YFe3 intermetallic (No. 166) by r²SCAN+SOC -> magnetocrystalline anisotropy constant -0.43 MJ/m³, magnetic anisotropy ΔE -0.057 meV per magnetic atom
tetragonal BaTiO3 (100)/WSe2 (0001) by r²SCAN+rVV10 -> interface dipole potential 0.37 eV
antiperovskite Mn3ZnN (Pm-3m), neutral Zn vacancy, Zn-rich by r²SCAN (remark: ends as Mn on Zn's site, 4.8 Å from a vacancy of Mn) -> formation energy E_f 1.24 eV
Y4AgAu2 intermetallic (No. 166), 197Au Mössbauer effect by r²SCAN -> nuclear quadrupole splitting of Au 0.51 mm/s, gold electric field gradient (Vzz) 4.84 ×10²¹ V/m², asymmetry parameter of the electric field gradient at Au 0.00
ordered Ba0.5Sr0.5BiO3 (No. 4) by r²SCAN+SOC (remark: The undoped crystal's own electrons and holes change the coefficient by 10 μV/K or more up to 10¹⁸ per cm³ at 600 K and up to 10¹⁹ at 900 K, and the second set's often at heavier doping and lower temperature too. Those values, of which some even have their sign reversed, hang on the gap, and on giving electrons and holes the same relaxation time. r2SCAN usually makes a gap too narrow. HSE06 gives these bands a gap of 1.01 eV) -> Seebeck coefficient S of the undoped material at 300 K along the principal axis of lowest conductivity -885 μV/K
(VxMn1−x)2O5 (x = 0.625) (No. 59), random solid solution by r²SCAN+rVV10 -> net spin moment ms 0.00 μB/atom, relative excess volume V^E/V_Vegard 0.1 %
FeBON (No. 26) by r²SCAN -> oxygen electric field gradient (Vzz) -9.48 ×10²¹ V/m², asymmetry parameter of the electric field gradient at O 0.66, modulus of the oxygen nuclear quadrupole coupling e²Qq/h 5.87 MHz, highest pure quadrupole resonance frequency of oxygen 1.64 MHz, nitrogen electric field gradient (Vzz) -1.19 ×10²¹ V/m², asymmetry parameter of the electric field gradient at N 0.17
La3IrPd2 intermetallic (No. 65) by r²SCAN -> iridium electric field gradient (Vzz) 2.50 ×10²¹ V/m², asymmetry parameter of the electric field gradient at Ir 0.69, modulus of the iridium nuclear quadrupole coupling e²Qq/h 49.4 MHz, highest pure quadrupole resonance frequency of iridium 26.6 MHz